Simulation summary

When an O vacancy close to the interface of a HfO2/SiO2 gate stack on Si0.75Ge0.25(001) biaxially strained to match Si (in amorphous SiO2, 0.9 Å from interface 1, where SiO2 meets the top (001) surface of Si0.75Ge0.25) is calculated with HISS (remark: one site in one model; shallow levels aren't counted), the stable charge state q for EF anywhere in the Si0.75Ge0.25 band gap is 0.00 e. We ran TASK on a Si dangling bond (backed by three Si) with N in place of the Si near the interface of SiO2 on Si0.75Ge0.25(001) strained to Si (z = 0.8 Å into Si0.75Ge0.25, with z = 0 at interface 2) (remark: one site in one model; shallow levels aren't counted) and found that its stable charge state q for EF anywhere in the Si0.75Ge0.25 band gap is 0.00 e. We ran HSE06 on Ga on Si's site near the interface of pseudomorphic Si0.75Ge0.25 on Si(001) (2.1 Å from the interface 1 plane, in Si0.75Ge0.25, coordinated to 4 Si) (remark: one site in one model; shallow levels aren't counted) and found that its stable charge state q for EF anywhere in the Si0.75Ge0.25 band gap is -1 e.